| Compound | Space group | Method | Mean bond length between the Cl site and its 6 nearest neighbours [Å] |
|---|---|---|---|
| Ca2N2Cl | C2/c | r2SCAN meta-GGA | 3.006 |